Simulation summary

compound & space group & method & crystal density [g/cm^3] & energy relative to competing phases [meV/atom] & cohesion energy [eV atom⁻¹] \\
\hline
Gd$_2$Bi$_4$O$_9$ & P4$_2$/mcm & r2SCAN meta-GGA & 8.48 & 67 & 4.91 \\